Simulation summary

baddeleyite-type hafnia, Sn_Hf defect, charge +1, spin 1/2, about C1 symmetry, nucleus: O with 3 Hf at 2.03 to 2.16 Å, 2.82 Å from the atom with the most spin | hybrid DFT (HSE06) | smallest-magnitude principal value of the ¹⁷O hyperfine tensor 1.34 MHz | intermediate-magnitude principal value of the ¹⁷O hyperfine tensor 1.73 MHz | largest-magnitude principal value of the ¹⁷O hyperfine tensor -24.5 MHz | A_iso^core(¹⁷O) 7.31 MHz
alpha-quartz silicon dioxide (P3221), B_Si–C_O center, charge 0, spin 1/2, about C1 symmetry, nucleus: O with 2 Si at 1.61 to 1.63 Å, 2.93 Å from the atom with the most spin | hybrid DFT (HSE06) | smallest-magnitude principal value of the ¹⁷O hyperfine tensor -8.41 MHz | intermediate-magnitude principal value of the ¹⁷O hyperfine tensor -8.60 MHz | largest-magnitude principal value of the ¹⁷O hyperfine tensor -13.6 MHz | A_iso^core(¹⁷O) 1.00 MHz
B4 zinc(II) oxide, Vac_O–Vac_Zn center, charge +2, spin 1, about Cs symmetry, nucleus: O with 4 Zn at 1.95 to 1.98 Å, 3.04 Å from the atom with the most spin, mean of 2 alike, the higher in isotropic coupling's size of 2 such | hybrid DFT (HSE06) | smallest-magnitude principal value of the ¹⁷O hyperfine tensor 1.01 MHz | intermediate-magnitude principal value of the ¹⁷O hyperfine tensor 1.03 MHz | largest-magnitude principal value of the ¹⁷O hyperfine tensor -7.68 MHz | A_iso^core(¹⁷O) 2.40 MHz
IGZO (InGaZnO4) (P2/m), Sn_Ga–Vac_Ga center, Ga and Zn ordered in rows, charge -1, spin 1/2, about C1 symmetry, nucleus: O with 3 In at 2.09 to 2.11 Å, 3.17 Å from the atom with the most spin | hybrid DFT (HSE06) (remark: this charge is never the stable one) | smallest-magnitude principal value of the ¹⁷O hyperfine tensor -0.77 MHz | intermediate-magnitude principal value of the ¹⁷O hyperfine tensor -0.96 MHz | largest-magnitude principal value of the ¹⁷O hyperfine tensor -14.4 MHz | A_iso^core(¹⁷O) 3.67 MHz
alpha-aluminum oxide, Mg_Al–H_i center, charge +1, spin 1/2, about C1 symmetry, nucleus: O with 3 Al at 1.80 to 1.84 Å, 2.67 Å from the atom with the most spin | hybrid DFT (HSE06) (remark: this charge is never the stable one) | smallest-magnitude principal value of the ¹⁷O hyperfine tensor -0.22 MHz | intermediate-magnitude principal value of the ¹⁷O hyperfine tensor -0.29 MHz | largest-magnitude principal value of the ¹⁷O hyperfine tensor -16.0 MHz | A_iso^core(¹⁷O) 4.05 MHz
β-Ga2O3 (C2/m), N on O's site next to a vacancy of O, charge 0, spin 1/2, on the O site with 3 Ga at a mean 1.91 Å and the O site with 4 Ga at a mean 2.01 Å, about Cs symmetry, nucleus: O with 3 Ga at 1.84 to 1.95 Å, 1.85 Å from the atom with the most spin, mean of 2 alike | hybrid DFT (HSE06) (remark: this charge is never the stable one) | smallest-magnitude principal value of the ¹⁷O hyperfine tensor -40.9 MHz | intermediate-magnitude principal value of the ¹⁷O hyperfine tensor -41.6 MHz | largest-magnitude principal value of the ¹⁷O hyperfine tensor -72.0 MHz | A_iso^core(¹⁷O) 7.50 MHz